1. non-crystalline InGaZnO4, O atom (bonded to 1 In and 3 Ga; 2.63 Å from the defect) (the lower in shift of 2 such) at interstitial H (charge +1; as a hydroxyl; nearest metals Ga at 2.3 Å, In at 2.6 Å, Ga at 2.6 Å, Zn at 2.7 Å and Ga at 2.9 Å): r²SCAN (remark: not checked against measurements; a learned potential made the glass; without the cell's charged background, about 0.2 eV higher per unit of positive charge; with the core hole its sign may differ) initial-state O 1s binding-energy shift (relative to its element's mean in the defect-free film) 0.30 eV, initial-state O 1s binding-energy shift (relative to the same atom without the defect) 0.11 eV